Calculated properties

Calculations on CaLa2HfZn4 (space group R-3m) (+2% uniaxial strain along [0001], other dimensions held) with GGA-PBEsol yield an average nearest-neighbor distance of 2.994 angstrom, a minimum first-shell distance around Ca of 3.191 angstrom and a longest center-to-vertex distance in the Ca coordination polyhedron of 3.584 angstrom.
With GGA-PBE, we obtain for alpha-Si₃N₄ (applied [1-100]–[0001] shear of +4.5%) an average nearest-neighbor distance of 1.738 angstrom, a minimum first-shell distance around Si of 1.722 angstrom and a longest center-to-vertex distance in the Si coordination polyhedron of 1.772 angstrom.
With PBE+D3(BJ), we obtain for NbWMo₂Se₈ (space group Pmm2) ((010) biaxial strain, ε∥ = +1.6%, ε⊥ = 0) an average nearest-neighbor distance of 2.549 angstrom, a minimum first-shell distance around Mo of 2.547 angstrom and a longest center-to-vertex distance in the Mo coordination polyhedron of 2.547 angstrom.
Calculations on WMoS₂Se₂ (space group Pm) ((001) biaxial strain, ε∥ = -1.5%, ε⊥ = 0) with PBE+D3(BJ) yield an average nearest-neighbor distance of 2.434 angstrom, a minimum first-shell distance around Mo of 2.391 angstrom and a longest center-to-vertex distance in the Mo coordination polyhedron of 2.521 angstrom.